Calculated properties

Within rev-vdW-DF2, Ti(N(CH3)2)2Cl2 adsorbed on Al-terminated Al3Ti(110) precovered with 17.9 Ti per nm² (slab cell with a surface area of 1.4 nm²) (remark: the surface itself rearranges; the program warned about an electronic state; the layer rearranges into a lower form than its reference; it may split as it lands) is found to have a d$_{max}$(C-N) within the adsorbate of 1.48 Å and a d$_{max}$(Ti-Cl) within the adsorbate of 2.58 Å.

Within rev-vdW-DF2, Al(iPr-amd)I adsorbed on Al-terminated Ni2Al3(10-11) (iPr-amd: N,N'-diisopropylacetamidinate) (remark: some starts fell apart, so it may be short-lived) is found to have a d$_{max}$(C-N) within the adsorbate of 1.57 Å and an Al–I bond length in the adsorbate of 2.58 Å.